Simulation summary

* Cu4Tl3InTe8 [C2, #5]: DFT (LDA) (remark: doubtful: it includes the strain energy of another functional's geometry) enthalpy of mixing ΔH_mix from the I-42d end members CuInTe2 and CuTlTe2 0.527 meV per atom